Simulation summary

Compound & Symmetry & System & Theory & Remark & Result \\
\hline
ZrSiCSn & #156 & - & rev-vdW-DF2 & - & density of states within about 0.4 eV of the Fermi level 0.460 states/eV per atom \\
Re2Mo2S3Te5 & Pm & - & r²SCAN+D3(BJ) & - & density of states within about 0.4 eV of the Fermi level 0.174 states/eV per atom \\
ordered W0.75Mo0.25Si2 & #10 & - & DFT-PBEsol & - & density of states within about 0.4 eV of the Fermi level 0.126 states/eV per atom \\
PtBiSb & #146 & -1.5% biaxial strain in the (0001) plane & DFT (LDA) & - & density of states within about 0.4 eV of the Fermi level 0.285 states/eV per atom \\
ordered SnS1.25Se0.75 & #156 & - & optB88-vdW & - & density of states within about 0.4 eV of the Fermi level 0.394 states/eV per atom \\
ordered WGe0.5Si0.5O4 & #47 & - & r²SCAN+rVV10 & doubtful & density of states within about 0.4 eV of the Fermi level 0.318 states/eV per atom \\
PtAl & #123 & on the lattice of PtFe & DFT (r2SCAN) & - & density of states within about 0.4 eV of the Fermi level 0.260 states/eV per atom \\
MgCo6Si6 & P6/mmm & - & DFT-PBEsol & - & density of states within about 0.4 eV of the Fermi level 0.470 states/eV per atom \\
MoTeO6 & #31 & - & DFT-PBE & doubtful: the average over energy may be far from the value at the Fermi level itself, and can even change the other way & density of states within about 0.4 eV of the Fermi level 0.174 states/eV per atom \\
CrZrHfN3 & P3m1 & - & DFT-PBE & - & density of states within about 0.4 eV of the Fermi level 0.277 states/eV per atom; largest spin moment on one atom 2.268 μB \\
CoNi4Si10 & #166 & +1.2% biaxial strain in the (0001) plane & DFT (LDA) & - & density of states within about 0.4 eV of the Fermi level 0.235 states/eV per atom; energy relative to the unstrained cell 3.857 meV/atom; mean in-plane stress, positive in tension 4.006 GPa \\
ZrTa2C3 & P21/m & - & DFT (r2SCAN) & - & density of states within about 0.4 eV of the Fermi level 0.273 states/eV per atom \\
Fe3Pt4Ni5 & Amm2 & +4.5% biaxial strain in the (010) plane, other dimensions held & DFT-PBEsol & doubtful: the average over energy may be far from the value at the Fermi level itself, and can even change the other way & density of states within about 0.4 eV of the Fermi level 0.987 states/eV per atom \\
Al (aluminium) & #166 & - & DFT (r2SCAN) & - & density of states within about 0.4 eV of the Fermi level 0.211 states/eV per atom \\
Y3Sc2InSb6 & P3m1 & - & DFT (LDA) & - & density of states within about 0.4 eV of the Fermi level 0.362 states/eV per atom \\
Mn3CuZn4 & #229 & - & MS2 & - & density of states within about 0.4 eV of the Fermi level 0.370 states/eV per atom; largest spin moment on one atom 3.549 μB \\